DFT results

orthorhombic Sc2GaTiO6 (Pna2_1)
functional: r2SCAN+U
formation enthalpy: -3.3 eV/atom

monoclinic ClF3 (P2_1/c)
functional: r2SCAN meta-GGA
formation enthalpy: -0.7 eV/atom